Computed values

crystal & case & theory & remark & result \\
\hline
amorphous InGaZnO$_4$ generated with a cooling rate of 270 K/ps & Ga atom (bonded to 4 O; to 5 O without the defect; 2.37 Å from the defect) at interstitial H (charge -1; as H on metal; nearest metals Zn at 1.6 Å, Ga at 2.4 Å, Ga at 2.6 Å, Zn at 3.3 Å and Zn at 3.4 Å) & DFT-r2SCAN & such values missed their lab check; a learned potential made the glass; usually not the lowest form at this charge; includes a lasting rearrangement of the glass & ⁷¹Ga NMR quadrupolar coupling parameter C_Q -20.4 MHz; electric field gradient asymmetry parameter 0.86 \\
amorphous Ga-Zn oxide (Ga:Zn = 5:1) & Ga atom (bonded to 4 O; 3.34 Å from the defect) at an O vacancy (charge 0; the missing O was bonded to 2 Ga and 1 Zn; nearest metals Ga at 1.6 Å, Ga at 1.8 Å, Zn at 2.5 Å, Ga at 3.0 Å and Ga at 3.3 Å) & DFT-r2SCAN & such values missed their lab check; a learned potential made the glass & ⁷¹Ga NMR quadrupolar coupling parameter C_Q -7.9 MHz; electric field gradient asymmetry parameter 0.76 \\
non-crystalline In-Ga oxide of metal composition In:Ga = 3:1 & Ga atom (bonded to 4 O; 3.99 Å from the defect) at interstitial H (charge -1; as H on metal; nearest metals In at 1.8 Å, In at 2.1 Å, In at 3.1 Å, In at 3.5 Å and In at 3.7 Å) & LAK on r²SCAN geometries & such values missed their lab check; a learned potential made the glass; usually not the lowest form at this charge & ⁷¹Ga NMR quadrupolar coupling parameter C_Q 17.6 MHz \\
amorphous Ga-Zn oxide (Ga:Zn = 2:1) & Ga atom (bonded to 4 O; 3.55 Å from the defect) at an O vacancy holding one H (charge -1; as H on metal; the missing O was bonded to 3 Ga; nearest metals Ga at 1.9 Å, Ga at 1.9 Å, Ga at 2.3 Å, Zn at 3.2 Å and Ga at 3.3 Å) & HSE06 on r²SCAN geometries & such values missed their lab check; a learned potential made the glass; metals trap two of the electrons, and in HSE06 such forms are almost never as stable as charge +1 & ⁷¹Ga NMR quadrupolar coupling parameter C_Q 22.7 MHz \\
Ga$_2$O$_3$ in the amorphous phase & Ga atom (bonded to 5 O; 2.39 Å from the defect) at an O vacancy holding one H (charge -1; as H on metal; the missing O was bonded to 3 Ga; nearest metals Ga at 1.8 Å, Ga at 1.9 Å, Ga at 2.4 Å, Ga at 3.3 Å and Ga at 3.6 Å) & DFT-r2SCAN & such values missed their lab check; a learned potential made the glass; metals trap two of the electrons, and in HSE06 such forms are almost never as stable as charge +1; the sign means little, as η is near 1 & ⁷¹Ga NMR quadrupolar coupling parameter C_Q 6.6 MHz; electric field gradient asymmetry parameter 1 \\
amorphous In-Ga-Zn oxide (In:Ga:Zn = 1:3:2) & Ga atom (bonded to 4 O; 3.81 Å from the defect) at an O vacancy (charge 0; the missing O was bonded to 2 In, 1 Ga and 1 Zn; nearest metals In at 1.8 Å, In at 1.9 Å, Ga at 2.2 Å, Zn at 2.5 Å and Ga at 3.6 Å) & HSE06 on r²SCAN geometries & such values missed their lab check; a learned potential made the glass & ⁷¹Ga NMR quadrupolar coupling parameter C_Q 9.9 MHz \\
amorphous InGaZnO_x (In/Ga/Zn molar ratio 1/4/1) & Ga atom (bonded to 4 O; 3.95 Å from the defect) at an O vacancy (charge 0; the missing O was bonded to 1 In and 2 Ga; nearest metals Ga at 1.6 Å, Ga at 1.7 Å, In at 2.0 Å, Ga at 3.0 Å and Ga at 3.3 Å) & LAK on r²SCAN geometries & such values missed their lab check; a learned potential made the glass & ⁷¹Ga NMR quadrupolar coupling parameter C_Q 17.7 MHz \\
amorphous InGaZnO_x (In/Ga/Zn molar ratio 1/1/2) & Ga atom (bonded to 4 O; 2.53 Å from the defect) at interstitial H (charge -1; as H on metal; nearest metals Zn at 1.7 Å, Zn at 1.7 Å, Ga at 2.5 Å, Zn at 3.0 Å and Ga at 3.2 Å) & HSE06 on r²SCAN geometries & such values missed their lab check; a learned potential made the glass; usually not the lowest form at this charge & ⁷¹Ga NMR quadrupolar coupling parameter C_Q -26.4 MHz \\
amorphous InGaZnO_x (In/Ga/Zn molar ratio 1/2/1) & Ga atom (neighbours O at 1.84, 1.85 and 1.92 Å; H at 1.58 Å; nearest metal Zn at 3.00 Å; 1.58 Å from the defect) at interstitial H (charge -1; as H on metal; nearest metals Ga at 1.6 Å, Zn at 2.1 Å, Ga at 2.7 Å, Ga at 3.1 Å and Ga at 3.2 Å) & HSE06 on r²SCAN geometries & such values missed their lab check; a learned potential made the glass; usually not the lowest form at this charge; includes a lasting rearrangement of the glass & ⁷¹Ga NMR quadrupolar coupling parameter C_Q -23.3 MHz; electric field gradient asymmetry parameter 0.83 \\
amorphous InGaZnO_x (In/Ga/Zn molar ratio 1/3/6) & Ga atom (bonded to 4 O; 2.86 Å from the defect) at interstitial H (charge -1; as a hydroxyl; nearest metals Zn at 2.4 Å, Zn at 2.5 Å, Ga at 2.8 Å, Ga at 2.9 Å and Zn at 2.9 Å) & HSE06 on r²SCAN geometries & such values missed their lab check; a learned potential made the glass; it may ionize in a larger cell; metals trap two of the electrons, and in HSE06 such forms are almost never as stable as charge +1 & ⁷¹Ga NMR quadrupolar coupling parameter C_Q 19.1 MHz \\
amorphous In-Ga-Zn oxide (In:Ga:Zn = 3:1:2) & Ga atom (bonded to 4 O; 2.50 Å from the defect) at interstitial H (charge -1; as a hydroxyl; nearest metals Ga at 2.5 Å, In at 2.8 Å, Zn at 2.8 Å, Zn at 3.2 Å and Ga at 3.3 Å) & DFT-r2SCAN & such values missed their lab check; a learned potential made the glass; it may ionize in a larger cell; metals trap two of the electrons, and in HSE06 such forms are almost never as stable as charge +1 & ⁷¹Ga NMR quadrupolar coupling parameter C_Q 25.2 MHz; electric field gradient asymmetry parameter 0.64 \\